Simulation summary

Ti4CN3 in Pm-3m, at 10 GPa by PET-MAD-S 1.6 (machine-learned potential) => lowest optical phonon frequency at Γ (imaginary shown as negative) 223.1 cm⁻¹